{"formula": "elementary step *TaI → *Ta + *I on the Si-terminated (10-12) surface of TaSi2", "xc": "optB88-vdW//rev-vdW-DF2", "remark": "this method puts whole depositions too far uphill; the surface itself rearranges", "reaction energy (each species adsorbed separately) [eV]": 1.02}
{"formula": "GaN in the zinc blende structure with calcium occupying 12.5% of the cation sites and compensating vacancies at 4.17% of the nitrogen sites", "case": "zero pressure, one Ga42Ca6N46 SQS", "xc": "r²SCAN+rVV10", "volume per cation site [Å³]": 23.96}
{"formula": "an O vacancy near the interface of Al2O3 on GaN(0001)", "case": "4.8 Å into the amorphous Al2O3 from interface 1, the Ga face, (0001), of GaN against Al2O3, total charge +1, reaction: H in the O vacancy → the vacancy + H on a nearby anion", "xc": "r²SCAN + harmonic transition-state theory", "remark": "one path at one site in one model; only H's modes are counted; no tunnelling; not checked against measurements", "kinetic isotope effect on the forward rate, hydrogen over deuterium (at 125 °C)": 2.0, "kinetic isotope effect on the forward rate, hydrogen over deuterium (at 400 °C)": 1.6, "kinetic isotope effect on the reverse rate, hydrogen over deuterium (at 125 °C)": 4.2, "kinetic isotope effect on the reverse rate, hydrogen over deuterium (at 400 °C)": 2.5}
{"formula": "amorphous In2O3", "case": "O atom (neighbours In at 2.05 Å (which has 4 O), In at 2.07 Å (5 O), In at 2.08 Å (5 O)), undefected host, quenched structure no. 2", "xc": "LAK ΔSCF on r²SCAN geometries", "remark": "not checked against measurements; a learned potential made the glass", "core-level O 1s binding-energy shift (relative to its element's mean in the defect-free film) [eV]": 0.00}
{"formula": "hydroxylated α-cristobalite SiO2(101) with 4.9 single silanols per nm²", "case": "reaction O-WF5* + H2O → O-WF4(OH)* + HF (co-reactant's ligand exchange; following O-H* + WF6 → O-WF5* + HF; the grafted W is bonded to one O of the surface), lateral cell area of 1.63 nm²", "xc": "RPBE//r²SCAN+rVV10", "remark": "not checked against measurements", "adsorption energy before reaction (negative if bound) [eV]": -0.40, "reaction energy (from the separated reactants to the separated products) [eV]": 0.28, "reaction energy (from the separated reactants to the separated products, at the best site found) [eV]": 0.19, "reaction energy (from the separated reactants to the adsorbed products, before desorption) [eV]": 0.90, "desorption energy of the gaseous product [eV]": -0.62}
{"formula": "Mo", "sg": "Im-3m", "case": "shear plane (112), shear direction [-1-11], constant isotropic confining pressure 4 GPa, all other stresses relaxed, stress and strain zeroed after pressurization", "xc": "r²SCAN", "strain normal to the plane (at 1.4% shear strain) [%]": -0.1, "strain normal to the plane (at 3.5% shear strain) [%]": -0.3, "strain normal to the plane (at 7% shear strain) [%]": -0.3, "strain normal to the plane (at 10.5% shear strain) [%]": -0.2, "strain normal to the plane (at 14% shear strain) [%]": 0.1, "strain normal to the plane (at 17.5% shear strain) [%]": 0.4}
{"formula": "MnP-type PdSi", "xc": "TASK", "remark": "not checked against measurements", "ballistic conductance per area (across the (001) plane) [×10¹⁵ S/m²]": 0.462, "ballistic conductance per area (across the (100) plane) [×10¹⁵ S/m²]": 0.629, "ballistic conductance per area (across the (010) plane) [×10¹⁵ S/m²]": 0.501, "ballistic conductance per area (across the (110) plane) [×10¹⁵ S/m²]": 0.548, "ballistic conductance per area (across the (101) plane) [×10¹⁵ S/m²]": 0.592, "ballistic conductance per area (across the (011) plane) [×10¹⁵ S/m²]": 0.508}
{"formula": "single Sn atom on freestanding monolayer 1H-MoSe2 with a V_Mo defect", "case": "where the adatom comes to rest", "xc": "r²SCAN+rVV10", "Bader charge of Sn [e]": 0.87, "Hirshfeld moment of Sn [μB]": 0.05, "net spin moment [μB]": 2, "shortest Sn-Se distance [Å]": 2.61}
{"formula": "amorphous Si3N4 at coverages of 4.3 NH2/nm² and 4.3 NH/nm² after conversion of one N-H* site to N-MoCl4* by MoCl5 with release of HCl", "case": "reaction MoCl4* + H2 → MoHCl3* + HCl, surface cell area 1.16 nm², p = 10 Pa", "xc": "transition-state theory on optB88-vdW//r²SCAN+rVV10", "remark": "not checked against measurements; its edge-sharing tetrahedra may be unusually reactive; one patch of a glass that a learned potential made; the precursor's own reaction is doubtful; the slab has a lower form", "Arrhenius activation energy of the reaction from the adsorbed state (250 °C) [eV]": 1.05, "log10 of the rate constant of the reaction from the adsorbed state in s⁻¹ (250 °C)": -0.5, "log10 of the reaction probability per collision (250 °C)": -12.9}
{"formula": "H(ads) on Ir(111) with an existing NH coverage of 3.9 nm⁻²", "case": "lateral cell area: 1.03 nm²", "xc": "rev-vdW-DF2", "remark": "the layer has a lower arrangement that the search missed; the search may have missed a lower arrangement of the layer", "net Bader charge on the adsorbate [e]": -0.09, "work function change on adsorption [eV]": -0.01, "highest harmonic wavenumber of the adsorbate [cm-1]": 2089}
{"formula": "5-layer stack of WS2 in AbA BcB CaC AbA CaC stacking", "case": "stacking sequence read from the bottom up, capital letters denote anions", "xc": "rev-vdW-DF2", "remark": "not checked against measurements", "spacing between the facing atomic planes of layers 1 and 2 (from the bottom) [Å]": 3.051, "spacing between the facing atomic planes of layers 2 and 3 (from the bottom) [Å]": 3.050, "spacing between the facing atomic planes of layers 3 and 4 (from the bottom) [Å]": 3.050, "spacing between the facing atomic planes of layers 4 and 5 (from the bottom) [Å]": 3.051}
{"formula": "solid Al(C4H14BN2)2H (C4H14BN2 has SMILES CN(C)[BH2-]N(C)C)", "case": "molecular crystal, space group Pnn2, 2 formula units per primitive cell, an ordered model of a disordered crystal", "xc": "r²SCAN+rVV10//rev-vdW-DF2", "remark": "the same calculation in rev-vdW-DF2 missed its lab check on differences between like compounds; melting and decomposition are ignored", "log10 of the vapor pressure in Pa (25 °C)": -3.3, "log10 of the vapor pressure in Pa (100 °C)": 0.4, "log10 of the vapor pressure in Pa (150 °C)": 2.1, "log10 of the vapor pressure in Pa (200 °C)": 3.5, "sublimation temperature at a vapor pressure of 1 Torr [K]": 423}
{"formula": "the reaction CH3NC(CH3)N* → CH3CNCH3* + N* on Sc/Si-terminated ScSi(010) (axes c < a < b)", "xc": "harmonic transition-state theory on rev-vdW-DF2", "remark": "this method missed its lab check on barriers; the program warned about an electronic state", "log10 of the forward rate constant in s⁻¹ (200 °C)": 1.6, "log10 of the forward rate constant in s⁻¹ (300 °C)": 3.4, "log10 of the forward rate constant in s⁻¹ (400 °C)": 4.7, "log10 of the backward rate constant in s⁻¹ (300 °C, per site at unit coverages)": 8.5}
{"formula": "a-In-Zn-O (cation ratio In:Zn = 1:3)", "case": "O atom (neighbours Zn at 2.02 Å (which has 3 O), Zn at 2.10 Å (4 O), Zn at 2.11 Å (5 O), In at 2.17 Å (5 O); 2.53 Å from the defect) at an O vacancy holding two H (charge 0; as two H on metals; the missing O was bonded to 1 In and 3 Zn; nearest metals Zn at 2.1 Å, Zn at 2.1 Å, Zn at 2.3 Å, In at 2.3 Å and Zn at 3.2 Å)", "xc": "LAK on r²SCAN geometries", "remark": "such values missed their lab check; a learned potential made the glass", "quadrupole coupling C_Q of ¹⁷O [MHz]": 4.52, "field-gradient asymmetry η": 0.52}
{"formula": "PO adsorbed on Al-terminated γ-TiAl(110)", "xc": "rev-vdW-DF2", "net Bader charge on the adsorbate [e]": -2.06, "work function change on adsorption (one adsorbate per 1.37 nm²) [eV]": 0.02, "highest harmonic wavenumber of the adsorbate [cm-1]": 497}
{"formula": "face-centred cubic copper (111) surface beneath a thin melt-quenched tantalum layer", "case": "overlayer of 26 atoms/nm², configurational average (n = 2), 89 Å² surface supercell", "xc": "PBEsol + Boltzmann transport", "remark": "the same calculation in r2SCAN missed its lab check; a learned potential made the layer; so thin a layer can crystallize, which makes the result depend on the cell", "diffuseness 1 - p of electron scattering (share of drift momentum lost, 0 if specular)": 0.867, "added resistivity times thickness per surface of a thick film [μΩ cm nm]": 10.01}
{"formula": "the gas-phase reaction NbBr3 → NbBr2 + Br", "xc": "rev-vdW-DF2//PBE0-D3(BJ)", "remark": "not checked against measurements", "reaction enthalpy at 298 K [kJ/mol]": 372.7}
{"formula": "Er-substituted GaN in the rocksalt structure (Er cation-site fraction 16.7%)", "case": "zero pressure, one Ga40Er8N48 SQS", "xc": "r²SCAN+rVV10", "remark": "the same calculation in HSE06 missed its lab check; 4f levels left out", "calculated band gap (counting any defect levels) [eV]": 1.86}
{"formula": "SiH(CH3)3 + O → SiH(CH2)(CH3)2 + OH abstraction transition state in the gas phase", "case": "triplet PES", "xc": "ωB97X-D3(BJ)", "C-H distance (breaking bond) [Å]": 1.29, "C-H Mayer bond order (breaking bond)": 0.56, "O-H distance (forming bond) [Å]": 1.24, "O-H Mayer bond order (forming bond)": 0.48}
{"formula": "surface reaction AlI3* + CuI* ⟶ AlI4* + Cu* on the Al-terminated (001) slab of θ-phase CuAl2", "xc": "rev-vdW-DF2", "remark": "this method missed its lab check; further bonds break past the saddle", "activation barrier from the separately adsorbed reactants [eV]": 0.92}
{"formula": "a-Ga-Zn-O (cation ratio Ga:Zn = 2:1)", "case": "O atom (bonded to 3 Ga and 1 Zn; to 2 Ga and 1 Zn without the defect; 3.06 Å from the defect) at an O vacancy holding one H (charge -1; as H on metal; the missing O was bonded to 2 Ga and 2 Zn; nearest metals Ga at 1.1 Å, Ga at 1.7 Å, Zn at 2.5 Å, Ga at 3.2 Å and Zn at 3.4 Å)", "xc": "LAK on r²SCAN geometries", "remark": "such values missed their lab check; a learned potential made the glass; metals trap two of the electrons, and in HSE06 such forms are almost never as stable as charge +1; includes a lasting rearrangement of the glass", "quadrupole coupling C_Q of ¹⁷O [MHz]": -2.41}
{"formula": "BaCdGe (barium cadmium germanide)", "sg": "P63/mmc", "case": "after r2SCAN structural relaxation", "xc": "r²SCAN + Boltzmann transport with a constant relaxation time", "remark": "this method missed its lab check on Hall coefficients for a constant mean free path; its Fermi surface is small, so slight doping could change this greatly; the mean Hall coefficient's sign depends on the scattering that is assumed; so anisotropic that a polycrystal's value can lie far from the mean", "ordinary weak-field Hall coefficient at 295 K (negative if electron-like) (field along a) [×10⁻¹⁰ m³/C]": 142, "ordinary weak-field Hall coefficient at 295 K (negative if electron-like) (field along c) [×10⁻¹⁰ m³/C]": 673, "ordinary weak-field Hall coefficient at 295 K (negative if electron-like) (averaged over directions) [×10⁻¹⁰ m³/C]": 319}
{"formula": "Cu", "sg": "Fm-3m", "case": "pair of substitutional Si and Cl atoms on the Cu sublattice, supercell size: 108 sites", "xc": "r²SCAN", "remark": "not checked against measurements; only an order of magnitude, with no vibrational entropy", "log10 of the equilibrium pairing constant (the pairs' concentration over the product of the lone atoms', all per host atom, in dilute solution at 100 °C)": 1.8, "log10 of the equilibrium pairing constant (the pairs' concentration over the product of the lone atoms', all per host atom, in dilute solution at 400 °C)": 1.4}
{"formula": "amorphous In-Ga-Zn oxide (In:Ga:Zn = 3:1:1)", "case": "14 Ga atoms, defect-free, quenched sample 3", "xc": "r²SCAN with semicore states", "remark": "such values missed their lab check; a learned potential made the glass", "mean size of the quadrupole coupling C_Q of ⁷¹Ga (over all) [MHz]": 18.2, "mean size of the quadrupole coupling C_Q of ⁷¹Ga (over the 12 bonded to 4 O) [MHz]": 18.8}
{"formula": "N-doped diamond (Fd-3m) with [N] = 1.4×10²¹ cm⁻³ (0.781 at.% on C sites)", "case": "non-SOC calculation, ordered array of charge-neutral dopants, undoped r2SCAN cell parameters, dopant point group 3m", "xc": "HSE06 on r²SCAN geometries", "remark": "not checked against measurements", "calculated band gap of the undoped host [eV]": 5.295}
{"formula": "Σ3 (111)[1-10] symmetric tilt grain boundary (coherent twin) in fcc Ag", "xc": "r²SCAN + Landauer transport", "remark": "this method missed its lab check", "specific resistance [fΩ m²]": 0.0111, "mean electron reflection probability [%]": 0.954, "Landauer conductance per area [×10¹⁵ S/m²]": 0.8577}
{"formula": "ZnO bulk", "sg": "P63mc", "case": "etch reaction ZnO(s) + 2 HCl(g) + 2 CH3CN(g) → ZnCl2(CH3CN)2(g) + H2O(g)", "xc": "RPBE//r²SCAN+rVV10", "remark": "only r2SCAN+rVV10 has a lab check's verdict", "overall reaction energy per atom removed [eV]": -1.41}
{"formula": "beta-Ga2O3 (C2/m) containing 3.2×10²¹ chlorine atoms per cubic centimeter in place of 5.56% of its oxygen atoms", "case": "periodic array of neutral dopants, site beside 3 Ga (1 of them tetrahedral), at the undoped r2SCAN lattice, no spin-orbit coupling", "xc": "LAK on r²SCAN geometries", "remark": "not checked against measurements", "shift of the valence band edge on doping (aligned at the host's cores) [eV]": -0.004, "spectral weight kept by the valence band edge [%]": 88, "share of the valence band edge on Cl [%]": 5.9, "shift of the conduction band edge on doping (aligned at the host's cores) [eV]": 0.005, "spectral weight kept by the conduction band edge [%]": 94, "share of the conduction band edge on Cl [%]": 2.0}
{"formula": "gaseous W(tBu)Cl5", "case": "name: (tert-butyl)pentachlorotungsten", "xc": "ωB97M-V//ωB97X-D3(BJ)", "remark": "not checked against measurements", "vertical ionization energy [eV]": 9.50, "adiabatic ionization energy (the cation is rearranged) [eV]": 6.59, "vertical electron affinity [eV]": 3.60}
{"formula": "layered hexagonal phase of AlN with a scandium cation fraction of 25%, constrained to stay flat", "case": "zero pressure, one Al36Sc12N48 SQS", "xc": "HSE06 on r²SCAN+rVV10 geometries", "remark": "this method missed its lab check", "calculated band gap (counting any defect levels) [eV]": 3.07}
{"formula": "decomposition of surface-bound SiClOCH3 to surface-bound CH3O and SiCl on silicon-terminated NbSi2(10-12)", "xc": "rev-vdW-DF2", "remark": "this method missed its lab check; the barrier may be too low, as DFT didn't follow the whole path", "activation barrier from the adsorbed reactant [eV]": 0.12}
{"formula": "zinc-blende GaAs", "sg": "F-43m", "case": "interstitial Ge, in the lowest form on its migration path", "xc": "HSE06", "remark": "the same calculation in r2SCAN missed its lab check", "relaxation volume (charge +2, Fermi level at the valence band top) [Å³]": 22.7, "relaxation volume (charge +2, Fermi level at the conduction band bottom) [Å³]": 60.2}